Calculated properties

| Crystal | Space group | System | Theory | Remark | Result |
|---|---|---|---|---|---|
| ligand substitution in water ([Au(C₃H₄N₂)(H₂O)]⁺ + C₃H₄N₂ ⇄ [Au(C₃H₄N₂)₂]⁺ + H₂O) | - | ligand, in any protonation state: imidazole | ωB97M-V/SMD//B3LYP-D4 with no outer waters | this method missed its lab check; the method's mean absolute error on like measurements is 9.3 log units | lg K for complex formation at 25 °C 10.8; standard reaction free energy ΔG° at 25 °C -61.9 kJ mol⁻¹ |
| W substituting for Te in free-standing monolayer 2H-MoTe₂ | - | - | hybrid DFT (HSE06) | such values missed their lab check | (2+/+) level relative to the valence band maximum -0.26 eV; (2+/+) level's depth below the conduction band minimum 1.83 eV; charge-state transition energy E(+2/+1) on the absolute vacuum scale -5.48 eV; (+/0) level relative to the valence band maximum 0.34 eV; (+/0) level's depth below the conduction band minimum 1.23 eV; charge-state transition energy E(+1/0) on the absolute vacuum scale -4.87 eV |
| an O vacancy with added F near the interface of HfO2 on Si(001) | - | 1.1 Å into the amorphous HfO2 from interface 1, the upper (001) face of Si against HfO2 | hybrid DFT (HSE06) | one site in one model | net spin moment, q = -1 0.00 Bohr magnetons; minimum bond length at the F atom (F–Hf bond), charge state -1 2.089 Å; Q(F) from IAO analysis, charge state -1 -0.50 e |
| amorphous phase of SnO₂ | - | reaction Sn-O + HBr → Sn-Br + H-O of one molecule with one Sn-O bond, one typical bond, r = 2.17 Å, θ(Sn–O–Sn) = 101°/106° to it, nearest neighbors of attacked Sn: 6 O, of leaving O: 3 Sn | rev-vdW-DF2 on r2SCAN+rVV10 geometries | the same calculation in r2SCAN+rVV10 missed its lab check on reaction energies; a learned potential made the glass; other bonds change too; the search is unsure in glasses with a metal; the molecule falls apart with no barrier | ΔEr with respect to the isolated gas molecule and the empty glass host (exothermic if < 0) 1.92 eV |
| 3C-SiC | F-43m | Ca on C's site, charge +2, Ca relaxed off the site | DFT (r2SCAN) | - | length of each of the 2 shortest Ca–Si contacts, counting neighbors of Ca and of its unrelaxed position 2.42 Å; longitudinal force constant between Ca and each of the 2 nearest Si atoms neighboring it or its starting site 11.2 eV/Å²; length of each of the 4 shortest Ca–C contacts, counting neighbors of Ca and of its unrelaxed position 2.53 Å; longitudinal force constant between Ca and each of the 4 nearest C atoms neighboring it or its starting site 2.2 eV/Å²; calcium–silicon separation for the 3rd to 4th closest Si atoms in the combined coordination environment of Ca and its starting site 2.74 Å; Ca–Si stretching force constant for the 3rd to 4th nearest Si among the neighbors of Ca and of its initial site 5.9 eV/Å² |
| amorphous phase of GeS₂ | - | reaction Ge-S + H2S → Ge-SH + H-S of one molecule with one Ge-S bond, scission of one 2.42 Å bond chosen for its low-energy product, with 2 S around the attacked germanium and 2 Ge subtending 89° at the leaving sulfur | r2SCAN on r2SCAN+rVV10 geometries | the same calculation in r2SCAN+rVV10 missed its lab check on reaction energies; a learned potential made the glass; other bonds change too; the search may have missed a lower form | ΔEr with respect to the isolated gas molecule and the empty glass host (exothermic if < 0) 0.13 eV |
| amorphous Ga-Zn-O with Ga:Zn = 1:2 | - | O atom (of a hydroxyl; neighbours Ga at 1.88 Å (which has 4 O), Zn at 1.96 Å (4 O); H at 0.993 Å; 0.99 Å from the defect) at interstitial H (charge +1; as a hydroxyl; nearest metals Zn at 2.4 Å, Ga at 2.4 Å, Zn at 2.5 Å, Zn at 2.7 Å and Ga at 2.9 Å), broadening = 1 eV, energy calibrated to expt. ZnO peak | r2SCAN with half a core hole | such values missed their lab check; a learned potential made the glass | oxygen K-edge photoabsorption onset (defined by σ reaching 0.25 Mb) 534.01 eV; E_centroid (O K-edge XAS, 528–548 eV) 540.56 eV; O K-edge XAS peak position (1st of 3 peaks) 535.8 eV; hν at the 2nd of 3 O K-edge absorption maxima 539.1 eV; oxygen K-edge NEXAFS peak position (3rd peak out of 3) 541.0 eV |
| Br-covered ZrN(100) at a coverage of 14.3 Br atoms/nm², starting from the clean surface | - | removal of one surface atom as Zr(g), surface area of 0.84 nm² per cell | rev-vdW-DF2//r2SCAN+rVV10 | not checked against measurements; a rebuilt layer, which a real surface needn't reach; an upper bound; its electronic state is in doubt; may include the layer's own relaxation | lowest-energy removal cost among the sites examined, any ligands taken off the surface 14.30 eV |
| HfSiO4 | I41/amd | Zn migration by the interstitial mechanism, path: the lowest for long-range travel along one line, charge 0 | hybrid DFT (HSE06) | not checked against measurements | diffusion barrier 0.66 eV; ΔVm (> 0 if the migration barrier rises under compression) -1.1 Å3; rate of change of the diffusion barrier with equibiaxial tensile strain in the (001) plane -126 meV/%; strain coefficient of the migration energy under uniaxial tension along [100] -60 meV/% |
| amorphous Ga-Zn-O with Ga:Zn = 2:1 | - | O atom (of a hydroxyl; neighbours Ga at 1.93 Å (which has 5 O), Zn at 2.18 Å (5 O), Zn at 2.24 Å (5 O); H at 0.971 Å; 0.97 Å from the defect) at interstitial H (charge +1; as a hydroxyl; nearest metals Ga at 2.3 Å, Zn at 2.6 Å, Zn at 2.6 Å, Ga at 3.0 Å and Zn at 3.3 Å) | LAK on r2SCAN geometries | such values missed their lab check; a learned potential made the glass | C_Q (e²qQ/h) of ¹⁷O -5.73 MHz; η (EFG) 0.60 |
| one-monolayer-thick NbOI₂ nanosheet adopting the NbOI₂ structure type | - | +4% equibiaxial strain, uniform 180° polarization switching, no cell relaxation | DFT (r2SCAN) | not checked against measurements | barrier to ferroelectric switching 212.63 meV per 8-atom cell |
| Si3H8 adsorbed on Si-terminated IrSi(011) (axes b < a < c) precovered with 7.6 Si per nm² | - | 1.57 nm² cell | rev-vdW-DF2 | this method missed its lab check on clean surfaces | E_ads (negative if bound) -0.60 eV |